1. V_O–2H complex near the interface of a-Al2O3 on a-SiO2, distance from interface 1 into the amorphous Al2O3: 5.2 Å: r2SCAN meta-GGA (remark: one site in one model; one charge is only metastable; the glass itself may hold the carrier; the passivant doesn't stay bonded at the defect; includes a wider rearrangement of the stack; an unsure charge correction; the same calculation in HSE06 missed its lab check) (+3/+2) charge transition level above the VBM of amorphous Al2O3 -0.31 eV